Crystal  Symmetry  Functional  Result
Sc4Sn2CN  P-3m1  r2SCAN  nearest neighbours (Sc–N) 2.26 Å; nearest neighbours (Sc–C) 2.28 Å; nearest neighbours (Sc–Sn) 3.08 Å
Na3LiU2Te6  C2/m  r2SCAN+rVV10  electron density of states mass 6.1 m_e; effective density of conduction states at 300 K 3.8e+20 per cm³; distance to the next conduction band of its spin 0.00 eV; hole mass 6.8 m_e; hole density of states mass 7.4 m_e; effective density of valence states at 300 K 5e+20 per cm³
Sc2S2ICl  Pmm2  r2SCAN+rVV10  mean Bader charge (Sc) 1.89 e; mean Bader charge (S) -1.25 e; mean Bader charge (I) -0.57 e; mean Bader charge (Cl) -0.71 e
Ce3Pt3In2Sn  Amm2  r2SCAN  nearest neighbours (Pt–Sn) 2.78 Å; nearest neighbours (Pt–In) 2.82 Å; nearest neighbours (Ce–Pt) 3.08 Å
BaTmF5  C2/c  r2SCAN  nearest neighbours (Tm–F) 2.19 Å; nearest neighbours (Ba–F) 2.66 Å
CaLuNi2Al4  Amm2  r2SCAN  formation energy -0.6 eV/atom
Ca2RhPdN  P4/mmm  r2SCAN  interband ε2 (3 eV) 5.6; interband ε2 (5 eV) 3.4
LiNiPdO4  Imma  r2SCAN+U  effective density of valence states at 300 K 7.5e+19 per cm³; distance to the next valence band of its spin 0.00 eV; distance to the valence top of the other spin 0.46 eV
AgCuVO4  I-4  r2SCAN  volume 14 Å³/atom
K2EuTa5O15  Pbam  r2SCAN  nearest neighbours (Ta–O) 1.90 Å; nearest neighbours (Eu–O) 2.53 Å; nearest neighbours (K–O) 2.82 Å
K2Sr3Si3O10  C2/c  r2SCAN  field gradient Vzz (K) 0.66 ×10²¹ V/m²; field gradient's asymmetry (K) 0.96; quadrupole coupling size (K) 0.967 MHz; highest NQR line (K) 0.552 MHz
MnPd5Cu4  P4/mmm  r2SCAN  volume 14 Å³/atom